Simulation summary

We ran a learned potential, on a structure that the potential relaxed and DFT didn't on Ta6AlSn (#200) and found that its mean atomic volume of the structure optimised with a machine-learned potential and not with DFT is 17.86 A^3/atom, its MLIP formation energy (MLIP-relaxed structure, no DFT relaxation) is -0.119 eV per atom and its MLIP energy above competing phases (MLIP-relaxed structure, no DFT relaxation) is 56 meV atom⁻¹.
When Sr2AuSi3 (#20) is calculated with a learned potential, on a structure that the potential relaxed and DFT didn't, the mean atomic volume of the structure optimised with a machine-learned potential and not with DFT is 22.52 A^3/atom, the MLIP formation energy (MLIP-relaxed structure, no DFT relaxation) is -0.540 eV per atom and the MLIP energy above competing phases (MLIP-relaxed structure, no DFT relaxation) is 79 meV atom⁻¹.
We ran a learned potential, on a structure that the potential relaxed and DFT didn't on Nd4MgGa6Al6 (#229) and found that its mean atomic volume of the structure optimised with a machine-learned potential and not with DFT is 20.14 A^3/atom, its MLIP formation energy (MLIP-relaxed structure, no DFT relaxation) is -0.514 eV per atom and its MLIP energy above competing phases (MLIP-relaxed structure, no DFT relaxation) is 17 meV atom⁻¹.
When Ge2B2As4O13 (P1) is calculated with a learned potential, on a structure that the potential relaxed and DFT didn't, the mean atomic volume of the structure optimised with a machine-learned potential and not with DFT is 15.94 A^3/atom, the MLIP formation energy (MLIP-relaxed structure, no DFT relaxation) is -1.773 eV per atom and the MLIP energy above competing phases (MLIP-relaxed structure, no DFT relaxation) is 98 meV atom⁻¹.
When LiSn2 (#191) is calculated with a learned potential, on a structure that the potential relaxed and DFT didn't, the mean atomic volume of the structure optimised with a machine-learned potential and not with DFT is 23.40 A^3/atom, the MLIP formation energy (MLIP-relaxed structure, no DFT relaxation) is -0.176 eV per atom and the MLIP energy above competing phases (MLIP-relaxed structure, no DFT relaxation) is 61 meV atom⁻¹.
We ran a learned potential, on a structure that the potential relaxed and DFT didn't on Nb4Pb3Te (#129) and found that its mean atomic volume of the structure optimised with a machine-learned potential and not with DFT is 23.50 A^3/atom, its MLIP formation energy (MLIP-relaxed structure, no DFT relaxation) is -0.103 eV per atom and its MLIP energy above competing phases (MLIP-relaxed structure, no DFT relaxation) is 35 meV atom⁻¹.